First-principles data

Compound, System, Method, Remark, Result
a-HfO2 slab with 6.7 surface OH per nm², "reaction O-H* + HfCl4 → O-HfCl3* + HCl at a full inhibitor layer of 1,2,4-triazole (bound by triazole + OH* → C2H2N3* + H2O; 4.2 per nm²), in-plane cell area 1.19 nm², pressure of the gas 10 Pa", transition-state theory on optB88-vdW//r2SCAN+rVV10, "not checked against measurements; from a constrained structure, not a true saddle; one patch of a glass that a learned potential made; with estimated vibrations", "log10 of the net rate per site in s⁻¹ at 150 °C, for this reaction in the absence of competing ones -17.2; log10 of the net rate per site in s⁻¹ at 250 °C, for this reaction in the absence of competing ones -11.9; log10 of the net rate per site in s⁻¹ at 350 °C, for this reaction in the absence of competing ones -10.0"
amorphous SiO2 with 4.1 OH per nm², "reaction [C8H17O3P]H* + MoCl5 → [C8H17O3P]MoCl4* + HCl at a full inhibitor layer of octylphosphonic acid (bound by OctPO3H2 + OH* → PC8H18O3* + H2O; 4.1 per nm²), 1.45 nm² cell, gas at 10 Pa", transition-state theory on HSE06-D3(BJ)//r2SCAN+rVV10, not checked against measurements; a higher saddle may lie on the way; no saddle was found; one patch of a glass that a learned potential made; the products lie above the transition state; the slab has a lower form; with estimated vibrations, "log10 of the net rate per site in s⁻¹ at 250 °C, for this reaction in the absence of competing ones -8.8; log10 of the net rate per site in s⁻¹ at 400 °C, for this reaction in the absence of competing ones -6.9; log10 of the net rate per site in s⁻¹ at 550 °C, for this reaction in the absence of competing ones -5.7"